Calculated properties

Formula; Space group; System; Method; Remark; Result; measured
gallium phosphide (GaP); -; -; PBEsol+D3; -; calculated band gap 1.5 eV; band gap = 2.3 eV (p-type)
CoAuCuIn; F-43m; (110) surface, 4.3 Å film; DFT (LDA); doubtful; "spin polarisation of the electronic states near the Fermi level -67.56 %; maximum local spin moment 1.089 μB"; -
HgIn₂; -; (100)-cut slab, about 9 Å thick, with Au for the outermost Hg; DFT-PBEsol; -; workfunction 4.2 eV; -
Ti₃AlC; Pm3̄m, no. 221; neutral missing aluminum atom, 35-atom cell, from the pure elements; DFT-PBEsol; -; formation energy E_f 4.0 eV; -
Zn₂InGaAl₂O₈; C2/m, no. 12; -; DFT-PBEsol; -; ΔEf -2.2 eV/atom; -
(110) Ru₂PtNi₂Al₅ surface; P4/mmm, no. 123; 8.5 Å film; DFT-PBEsol; -; surface energy σ 1.9 J/m2; -
YScN₂; P4/mmm, no. 123; -; SevenNet-0+D3(BJ) (machine-learned potential); -; atomic volume 13 Å3/atom; -
(110) CoCuAl surface; F4̄3m, no. 216; 7.7 Å film; DFT-PBEsol; -; "avg. NN distance rNN 2.354 Å; film thickness t from the outermost nuclear positions 5.697 Å; shortest interatomic contact 2.302 Å"; -